Simulation summary

According to r²SCAN, wurtzite AlN with Sc on 16.7% of the cation sites ((0001) film at +3% biaxial strain, one quasi-random Al40Sc8N48 cell, uniform polarization reversal through the layered hexagonal structure) has a half the switched polarization along c of 106.5 μC/cm².
According to GGA-PBEsol, gallium-doped wurtzite Al$_{0.75}$Sc$_{0.25}$N (8.33% of cation sites) (ε = +1% (biaxial), (0001) film, Al$_{32}$Sc$_{12}$Ga$_{4}$N$_{48}$ SQS supercell, collective wurtzite-to-wurtzite inversion via the layered-hexagonal geometry) has a half the switched polarization along c of 110.7 μC/cm².
At the r²SCAN level, boron-doped wurtzite GaN (8.33% of cation sites) (ε = +2% (biaxial), (0001) film, Ga$_{44}$B$_{4}$N$_{48}$ SQS supercell, collective wurtzite-to-wurtzite inversion via the layered-hexagonal geometry) shows a half the switched polarization along c of 130.6 μC/cm².
At the LDA level, scandium-doped wurtzite GaN (41.7% of cation sites) (ε = -1% (biaxial), (0001) film, Ga$_{28}$Sc$_{20}$N$_{48}$ SQS supercell, collective wurtzite-to-wurtzite inversion via the layered-hexagonal geometry) shows a half the switched polarization along c of 119.0 μC/cm².